{"compound": "SnTi₂O₆", "space_group": "C222", "method": "DFT (PBE)", "lattice constant a [Å]": 5.787, "lattice constant b [Å]": 10.32, "lattice constant c [Å]": 6.448, "density [g/cm³]": 2.677, "mean distance to the nearest neighbour [Å]": 1.832}
{"compound": "TlCoO2", "space_group": "Pna21", "method": "PBE+U", "lattice constant a [Å]": 5.994, "lattice constant b [Å]": 7.279, "lattice constant c [Å]": 5.817}